{"formula": "Ge2Cd2STe3", "sg": "P4/mmm", "xc": "r²SCAN", "density [g/cm³]": 6.316, "nearest-neighbor distance averaged over all atoms [Å]": 2.776, "unit-cell parameter a [Å]": 4.192, "unit-cell edge length c [Å]": 11.74, "mean bond length between the Cd site and its 6 nearest neighbours [Å]": 2.955}
{"formula": "Mg2Be3S4Se", "sg": "Imm2", "xc": "HSE", "density [g/cm³]": 2.624, "nearest-neighbor distance averaged over all atoms [Å]": 2.211, "unit-cell parameter a [Å]": 3.635, "b lattice parameter [Å]": 3.657, "unit-cell edge length c [Å]": 26.93, "mean bond length between the Be site and its 4 nearest neighbours [Å]": 2.167}
{"formula": "ZrBi2SnO6", "sg": "#146", "xc": "HSE", "density [g/cm³]": 7.827, "nearest-neighbor distance averaged over all atoms [Å]": 2.178, "unit-cell parameter a [Å]": 6.038, "unit-cell edge length c [Å]": 14.59, "mean bond length between the Sn site and its 6 nearest neighbours [Å]": 2.455}
{"formula": "Ni4YLaSi4", "sg": "#65", "xc": "r²SCAN", "density [g/cm³]": 6.146, "nearest-neighbor distance averaged over all atoms [Å]": 2.468, "unit-cell parameter a [Å]": 5.689, "b lattice parameter [Å]": 9.562, "unit-cell edge length c [Å]": 5.710, "mean bond length between the Ni site and its 4 nearest neighbours [Å]": 2.312}
{"formula": "Ti5Te4", "sg": "I4/m", "xc": "GGA-PBEsol", "density [g/cm³]": 5.987, "nearest-neighbor distance averaged over all atoms [Å]": 2.715, "unit-cell parameter a [Å]": 8.995, "unit-cell edge length c [Å]": 5.141, "mean bond length between the Te site and its 6 nearest neighbours [Å]": 2.769, "expt.": "a = 10.16, c = 3.772 Å (Ti5Te4 type, tI18)"}
{"formula": "Al6CoRh5", "sg": "#65", "xc": "r²SCAN", "density [g/cm³]": 7.879, "nearest-neighbor distance averaged over all atoms [Å]": 2.535, "unit-cell parameter a [Å]": 4.179, "b lattice parameter [Å]": 12.54, "unit-cell edge length c [Å]": 5.912, "mean bond length between the Co site and its 14 nearest neighbours [Å]": 2.711}
{"formula": "Sb2Ga2STe5", "sg": "#8", "xc": "r²SCAN", "density [g/cm³]": 4.876, "nearest-neighbor distance averaged over all atoms [Å]": 2.638, "unit-cell parameter a [Å]": 13.85, "b lattice parameter [Å]": 4.068, "unit-cell edge length c [Å]": 13.47, "lattice angle β of the conventional cell [deg]": 109.0}
{"formula": "RuTiSb2O8", "sg": "#38", "xc": "r²SCAN", "density [g/cm³]": 5.716, "nearest-neighbor distance averaged over all atoms [Å]": 1.957, "unit-cell parameter a [Å]": 5.383, "b lattice parameter [Å]": 3.777, "unit-cell edge length c [Å]": 14.87, "mean bond length between the Sb site and its 6 nearest neighbours [Å]": 2.270}
{"formula": "Au3YLa2O6", "sg": "#12", "xc": "GGA-PBEsol", "density [g/cm³]": 8.112, "nearest-neighbor distance averaged over all atoms [Å]": 2.081, "unit-cell parameter a [Å]": 16.09, "b lattice parameter [Å]": 3.740, "unit-cell edge length c [Å]": 7.311, "lattice angle β of the conventional cell [deg]": 101.4}
{"formula": "Fe2PbCl6", "sg": "#162", "xc": "r²SCAN", "density [g/cm³]": 4.006, "nearest-neighbor distance averaged over all atoms [Å]": 2.513, "unit-cell parameter a [Å]": 6.384, "unit-cell edge length c [Å]": 6.242, "mean bond length between the Fe site and its 6 nearest neighbours [Å]": 2.464}
{"formula": "Mg3STe2", "sg": "#156", "xc": "GGA-PBEsol", "density [g/cm³]": 3.389, "nearest-neighbor distance averaged over all atoms [Å]": 2.607, "unit-cell parameter a [Å]": 4.374, "unit-cell edge length c [Å]": 21.30, "mean bond length between the Mg site and its 4 nearest neighbours [Å]": 2.681}
{"formula": "RhCsS2", "sg": "#160", "xc": "r²SCAN", "density [g/cm³]": 5.523, "nearest-neighbor distance averaged over all atoms [Å]": 2.657, "unit-cell parameter a [Å]": 3.732, "unit-cell edge length c [Å]": 22.43, "mean bond length between the Rh site and its 6 nearest neighbours [Å]": 2.430}